Simulation summary

Formula & Symmetry & System & Method & ħω_max [meV] \\
\hline
Ta4NbW & P4/mmm & - & DFT (r2SCAN) & 26 \\
Mg3CdTe4 & P-43m & electron transport & PBEsol on HSE06 bands with spin–orbit coupling & 35 \\
ZrSi2 & Pnma & - & DFT (r2SCAN) & 50 \\
LaMgPd & P-62m & - & DFT (r2SCAN) & 33 \\